DFT results

We ran r²SCAN on cubic perovskite BaNbO₃ (Pm3̄m) and found that its resistivity ρ at 300 K is 9.9 micro-ohm cm. When Sc₂RuSi₂ (C2/m) is calculated with r²SCAN, the resistivity ρ at 300 K is 105.4 micro-ohm cm. We ran PBEsol on V8GaC4 (P63/mmc) and found that its resistivity ρ at 300 K is 34.6 micro-ohm cm. When CaCu5-type LaCu₅ is calculated with r²SCAN, the resistivity ρ at 300 K is 23.1 micro-ohm cm.